First-principles data

compound & system & functional & remark & result \\
\hline
amorphous ternary oxide containing gallium and zinc in a mole ratio of 1 to 2 & Ga atom (bonded to 4 O; 3.31 Å from the defect) at an O vacancy (charge +2; the missing O was bonded to 3 Zn; nearest metals Zn at 2.1 Å, Zn at 2.7 Å, Zn at 2.7 Å, Ga at 3.2 Å and Zn at 3.3 Å) & r2SCAN meta-GGA & such values missed their lab check; a learned potential made the glass; includes a lasting rearrangement of the glass & ⁷¹Ga quadrupolar coupling constant C_Q 19.8 MHz; quadrupolar asymmetry 0.46 \\
amorphous Ga-Zn oxide (Ga:Zn = 1:1) & Ga atom (bonded to 4 O; 3.52 Å from the defect) at interstitial H (charge -1; as H on metal; nearest metals Zn at 1.6 Å, Zn at 1.7 Å, Ga at 2.8 Å, Ga at 3.3 Å and Zn at 3.4 Å) & r2SCAN meta-GGA & such values missed their lab check; a learned potential made the glass; usually not the lowest form at this charge; includes a lasting rearrangement of the glass & ⁷¹Ga quadrupolar coupling constant C_Q 19.3 MHz; quadrupolar asymmetry 0.18 \\
amorphous mixed oxide of indium, gallium and zinc in the atomic proportions 3:2:1 & Ga atom (neighbours O at 1.83, 1.85, 1.87 and 1.90 Å; nearest metal In at 3.11 Å; 2.25 Å from the defect) at interstitial H (charge +1; as a hydroxyl; nearest metals Ga at 2.2 Å, Ga at 2.4 Å, Zn at 2.5 Å, In at 3.0 Å and In at 3.0 Å) & HSE06 on r²SCAN geometries & such values missed their lab check; a learned potential made the glass & ⁷¹Ga quadrupolar coupling constant C_Q -24.4 MHz; quadrupolar asymmetry 0.26 \\
amorphous ternary oxide containing gallium and zinc in a mole ratio of 2 to 1 & Ga atom (bonded to 4 O; 3.81 Å from the defect) at an O vacancy holding one H (charge +1; as H on metal; the missing O was bonded to 2 Ga and 1 Zn; nearest metals Ga at 1.8 Å, Zn at 2.1 Å, Ga at 2.7 Å, Ga at 3.6 Å and Ga at 3.6 Å) & r2SCAN meta-GGA & such values missed their lab check; a learned potential made the glass & ⁷¹Ga quadrupolar coupling constant C_Q -12.4 MHz; quadrupolar asymmetry 0.55 \\
amorphous ternary oxide containing indium and gallium in a mole ratio of 1 to 5 & Ga atom (bonded to 4 O; 3.90 Å from the defect) at interstitial H (charge -1; as H on metal; nearest metals Ga at 1.6 Å, Ga at 2.3 Å, Ga at 2.4 Å, Ga at 2.8 Å and Ga at 3.0 Å) & r2SCAN meta-GGA & such values missed their lab check; a learned potential made the glass; usually not the lowest form at this charge & ⁷¹Ga quadrupolar coupling constant C_Q -8.4 MHz; quadrupolar asymmetry 0.64 \\
amorphous ternary oxide containing indium and gallium in a mole ratio of 1 to 2 & Ga atom (bonded to 4 O; 2.91 Å from the defect) at an O vacancy holding one H (charge -1; as H on metal; the missing O was bonded to 3 Ga; nearest metals Ga at 1.9 Å, Ga at 2.2 Å, Ga at 2.5 Å, Ga at 2.5 Å and Ga at 2.9 Å) & r2SCAN meta-GGA & such values missed their lab check; a learned potential made the glass; metals trap two of the electrons, and in HSE06 such forms are almost never as stable as charge +1; includes a lasting rearrangement of the glass & ⁷¹Ga quadrupolar coupling constant C_Q -19.6 MHz; quadrupolar asymmetry 0.83 \\
amorphous ternary oxide containing indium and gallium in a mole ratio of 1 to 1 & Ga atom (bonded to 4 O; 2.34 Å from the defect) at an O vacancy (charge +2; the missing O was bonded to 3 Ga; nearest metals Ga at 2.0 Å, Ga at 2.2 Å, Ga at 2.3 Å, Ga at 3.2 Å and In at 3.5 Å) & LAK on r²SCAN geometries & such values missed their lab check; a learned potential made the glass & ⁷¹Ga quadrupolar coupling constant C_Q 28.3 MHz \\
amorphous mixed oxide of indium, gallium and zinc in the atomic proportions 2:3:1 & Ga atom (bonded to 4 O; 3.96 Å from the defect) at an O vacancy holding one H (charge +1; as H on metal; the missing O was bonded to 1 In, 2 Ga and 1 Zn; nearest metals Ga at 1.8 Å, Zn at 2.2 Å, In at 2.4 Å, Ga at 3.1 Å and Zn at 3.5 Å) & r2SCAN meta-GGA & such values missed their lab check; a learned potential made the glass; includes a lasting rearrangement of the glass; the sign means little, as η is near 1 & ⁷¹Ga quadrupolar coupling constant C_Q 19.9 MHz; quadrupolar asymmetry 0.92 \\